Computed values

| formula | space group | functional | remark | enthalpy of mixing ΔH_mix with respect to pure R-3m bismuth and R-3m antimony [meV/atom] |
|---|---|---|---|---|
| BiSb7 | R3m | LDA | doubtful: it includes the strain energy of another functional's geometry | 4.184 |
| BiSb | R3m | RPA@r2SCAN | - | -8.594 |